DFT results

La2BiO2 (space group P21/c), (21-2) surface
functional: r²SCAN
ionization potential (IP): 3.08 eV

anatase-type ZrO2 (space group I41/amd), (101) surface
functional: GGA-PBEsol
ionization potential (IP): 7.22 eV

Mg2Ti3Se8 (space group P213), (100) surface
functional: r²SCAN
ionization potential (IP): 6.17 eV

(10-11) NaSbTe2 surface (space group #164)
functional: r2SCAN+rVV10
ionization potential (IP): 4.64 eV

(2-1-12) Ba3HgMn2O24S6 surface (space group #149)
functional: r2SCAN+U
ionization potential (IP): 6.78 eV

strontium calcium fluoride Sr2CaF6 (space group #164), (0001) surface
functional: r2SCAN+rVV10
ionization potential (IP): 8.18 eV

potassium sodium bismuth telluride KNaBi2Te4 (space group #166), (01-18) surface
functional: r2SCAN+rVV10
ionization potential (IP): 4.91 eV

(001) β′-As2Te3 surface (space group #11)
functional: r2SCAN+rVV10
ionization potential (IP): 4.97 eV

manganese scandium aluminum oxide Mn2Sc3AlO8 (space group #198), (100) surface
functional: r2SCAN+U
ionization potential (IP): 4.21 eV

copper chromium oxide CuCrO4 (space group #63), (010) surface
functional: r2SCAN+U
ionization potential (IP): 8.49 eV

(100) GdN4NaSi2 surface (space group #82)
functional: r²SCAN
ionization potential (IP): 4.24 eV

hafnium sulfide HfS3 (space group #11), (001) surface
functional: r2SCAN+rVV10
ionization potential (IP): 6.24 eV

(001) O5PV surface (space group #85)
functional: r²SCAN
ionization potential (IP): 8.80 eV

(100) As2SiTe4 surface (space group #84)
functional: r2SCAN+rVV10
ionization potential (IP): 5.00 eV

Zn3BeSe4 (space group I-42m), (102) surface
functional: r2SCAN+rVV10
ionization potential (IP): 6.04 eV

(112) Co2GeTeTi2 surface (space group #115), no spin
functional: r²SCAN
ionization potential (IP): 4.04 eV

(110) Sb2Se5Te surface (space group #63)
functional: r2SCAN+rVV10
ionization potential (IP): 5.24 eV

LuHfTaN4 (space group Cmc21), (130) surface
functional: r²SCAN
ionization potential (IP): 4.20 eV

barium zinc sulfide Ba2ZnS3 (space group #62), (013) surface
functional: r²SCAN
ionization potential (IP): 4.62 eV

lithium scandium aluminum carbide Li3ScAl2C3 (space group #44), (100) surface
functional: r²SCAN
ionization potential (IP): 3.16 eV

silver aluminum telluride Ag2AlTe3 (space group #9), (010) surface
functional: r²SCAN
ionization potential (IP): 4.47 eV

(001) scheelite-type O4RbRe surface
functional: r²SCAN
ionization potential (IP): 7.82 eV

irarsite (AsIrS) (space group #198), (100) surface
functional: r2SCAN+rVV10
ionization potential (IP): 5.24 eV

AgSbSiO5 (space group C2/c), (100) surface
functional: r²SCAN
ionization potential (IP): 5.84 eV